Computed values

[DFT (LDA)] a (100) superlattice of anatase TiO2 and GeO2, 3 and 1 cation planes in turn, stress-free, space group Pmma, the ideal anatase cell's axes, single domain at 0 K and fixed strain (remark: the same calculation in r2SCAN+rVV10 missed its lab check): effective dielectric permittivity across the layers for a field swing of ±1 MV/cm = 30.7, electric-field-induced polarisation along the stacking direction at 1 MV/cm = 2.63 μC/cm², volumetric energy density on charging to 1 MV cm⁻¹ perpendicular to the layer planes = 1.32 J/cm³
[r2SCAN+rVV10 with PBEsol's Born charges and ε∞] perovskite-phase SrTiO₃ with Ba occupying 4 of the Sr sites in 8 formula units, one quasi-random cell, (110) film clamped to the lattice of SrRuO3, space group Ama2, pseudocubic axes a ≤ b, single domain at 0 K and fixed strain (remark: this method missed its lab check; functionals give different space groups; for one orientation of the dopants; seems to include a switch that may be irreversible; the cell is polar, so this may be a frozen ferroelectric's response; omits the quantum motion that keeps real SrTiO3 non-polar): effective out-of-plane k value over ±1 MV/cm = 349, P_ind normal to the film (E = 1 MV/cm, stiffer sense) = 4.99 μC/cm², energy stored per unit volume at a through-thickness field of 1 MV/cm of the stiffer polarity = 2.36 J/cm³
[DFT (LDA)] La–K co-substituted CaTiO₃ perovskite, 1 La + 1 K on Ca sites in a 8-f.u. cell, lowest arrangement found, stress-free, space group R3, pseudocubic axes a ≤ b ≤ c, single domain at 0 K and fixed strain (remark: the same calculation in r2SCAN+rVV10 missed its lab check; the perovskite cell's tilts and polarity may come from its cation order; seems to include a switch that may be irreversible; the cell is polar, so this may be a frozen ferroelectric's response; r2SCAN+rVV10 overestimates undoped CaTiO3's permittivity): dielectric constant along c between fields of ±1 MV/cm = 318, field-induced polarisation along c at 1 MV/cm, stiffer sense = 7.49 μC/cm², stored energy per unit volume at 1 MV/cm applied along c in the stiffer sense = 3.42 J/cm³, field-induced polarisation along c at 1 MV/cm, softer sense = 48.71 μC/cm², U_stored (E = 1 MV/cm, E ∥ c, softer polarity) = 3.18 J/cm³
[DFT (LDA)] Ba-deficient perovskite BaTiO₃ with 1 Ba-site vacancy and 2 Ba-site Nd per 8 f.u., lowest arrangement found, stress-free, space group P4mm, pseudocubic axes a ≤ b ≤ c, single domain at 0 K and fixed strain (remark: the same calculation in r2SCAN+rVV10 missed its lab check; the cell is polar, so this may be a frozen ferroelectric's response): secant permittivity along b between ±1 MV/cm = 204, induced polarisation along the b axis at 1 MV/cm = 18.00 μC/cm², b-axis energy storage density (ESD) at 1 MV/cm = 6.32 J/cm³
[r2SCAN+rVV10 with PBEsol's Born charges and ε∞] perovskite BaZrO₃ with 1 In and 1 Nb both substituting for Zr per 8 formula units, lowest arrangement found, stress-free, space group P-1, pseudocubic axes a ≤ b ≤ c, single domain at 0 K and fixed strain (remark: not checked against measurements; its symmetry isn't settled): effective k value along a over ±1 MV/cm = 64.2, polarization change ΔP along a under an applied field of 1 MV/cm = 5.60 μC/cm², stored energy density at 1 MV/cm along a = 2.66 J/cm³
[DFT-PBEsol] Ruddlesden-Popper form of Sr₄Zr₃O₁₀, (001) film at +2% biaxial strain, space group P21/c, the ideal Ruddlesden-Popper cell's axes a ≤ b, single domain at 0 K and fixed strain (remark: not checked against measurements; the Ruddlesden-Popper cell can't hold tilts that may lower it): effective out-of-plane k value over ±1 MV/cm = 20.6, electric-field-induced polarisation normal to the film plane at 1 MV/cm = 1.73 μC/cm², energy density ∫E dP on charging to 1 MV/cm along the surface normal = 0.87 J/cm³
[DFT-PBEsol] perovskite CaTiO₃:Nd,Al (3 Nd_Ca + 3 Al_Ti per 8 f.u.), one quasi-random cell, stress-free, space group P1, pseudocubic axes a ≤ b ≤ c, single domain at 0 K and fixed strain (remark: the same calculation in r2SCAN+rVV10 missed its lab check; the perovskite cell's tilts and polarity may come from its cation order; the cell is polar, so this may be a frozen ferroelectric's response; r2SCAN+rVV10 overestimates undoped CaTiO3's permittivity): effective k value along a over ±1 MV/cm = 65.5, field-induced polarization along a at 1 MV/cm (stiffer sense) = 5.66 μC/cm², volumetric energy density on charging to 1 MV cm⁻¹ in the dielectrically stiffer sense along a = 2.72 J/cm³, electric-field-induced polarisation at 1 MV/cm along the softer of the ±a directions = 5.75 μC/cm², volumetric energy density on charging to 1 MV cm⁻¹ in the dielectrically softer sense along a = 2.73 J/cm³
[DFT (LDA)] Ruddlesden-Popper Sr₄Ti₃O₁₀ with 4 Sr replaced by Ba per 2 formula units, lowest arrangement found, stress-free, space group I4/mmm, the ideal Ruddlesden-Popper cell's axes a ≤ b, single domain at 0 K and fixed strain (remark: the same calculation in r2SCAN+rVV10 missed its lab check; functionals disagree on whether it's polar): secant permittivity along b between ±1 MV/cm = 161, induced polarisation along the b axis at 1 MV/cm = 14.14 μC/cm², b-axis energy storage density (ESD) at 1 MV/cm = 4.80 J/cm³